First-principles data

NiAs-type CrTe (P63/mmc); DFT-r2SCAN; D(E) averaged from about 0.4 eV below to about 0.4 eV above EF 0.453 states/eV per atom; spin polarization near the Fermi level 53.57 %; maximum spin magnetic moment on a single atom 3.671 Bohr magnetons; vs measured: ordered moment 2.45 μB (NiAs type, for Cr)